ωB97X-D3(BJ) run on the gas-phase ligand exchange Ir(Me-amd)(CO)2 + Si2H6 → IrH(CO)2 + CH3NC(CH3)N(CH3)SiH2SiH3, Me-amd: N,N'-dimethylacetamidinate finished: internuclear separation of the reacting Ir–N bond in the first reactant = 2.08 Å, Ir-N Mayer BO (reacting bond, reactant 1) = 1.02, q_Hirshfeld(Ir) in the first reactant = 0.06 e, reacting Si-H bond distance in reactant 2 = 1.49 Å, Mayer bond order in reactant 2 of the Si–H bond involved in the reaction = 0.95, Hirshfeld partial charge on Si at the reaction site of the second reactant = 0.2 e